Computed values

formula & system & functional & remark & result \\
\hline
clean (110) surface of tungsten & etch step CH3F(g) → CH3 (on 3 W) + F (on 1 W) (CH3F breaking its C-F bond), 1.13 nm² cell & transition-state theory on RPBE//r2SCAN+rVV10 & not checked against measurements; its electronic state is in doubt & base-10 logarithm of the forward rate per unoccupied site in s⁻¹, from the gas at 1 Torr, 25 °C -10.7; base-10 logarithm of the forward rate per unoccupied site in s⁻¹, from the gas at 1 Torr, 250 °C -4.5; base-10 logarithm of the forward rate per unoccupied site in s⁻¹, from the gas at 1 Torr, 600 °C -0.9 \\
α-quartz SiO2(10-10) with 7.6 vicinal silanols per nm² & etch step (*O)3Si(OH) + HF(g) → (*O)2SiF(OH) + *OH (HF breaking the Si-O back bond), 1.31 nm² cell & transition-state theory on HSE06-D3(BJ)//r2SCAN+rVV10 with a ωB97M-V cluster correction & r2SCAN+rVV10 missed its lab check on barriers & log10 of the forward rate per vacant site (s⁻¹) from the gas at a reactant partial pressure of 1 Torr and 25 °C -22.3; log10 of the forward rate per vacant site (s⁻¹) from the gas at a reactant partial pressure of 1 Torr and 250 °C -11.8; log10 of the forward rate per vacant site (s⁻¹) from the gas at a reactant partial pressure of 1 Torr and 600 °C -6.2; base-10 logarithm of the first-order rate constant in s⁻¹ for reaction of the adsorbed reactant at 25 °C -22.2; base-10 logarithm of the first-order rate constant in s⁻¹ for reaction of the adsorbed reactant at 250 °C -7.4; base-10 logarithm of the first-order rate constant in s⁻¹ for reaction of the adsorbed reactant at 600 °C 0.5 \\